DFT results

According to r2SCAN + T-matrix and Boltzmann transport, the Ni_C defect in 4H-SiC (P6_3mc) (4H, C k site, neutral defect, directionally averaged) (remark: this method missed its lab check; rough, as it's largely extrapolated to long waves) has a κph (T = 300 K, n_def = 1 × 10²¹ cm⁻³) of 39.1 W/m-K.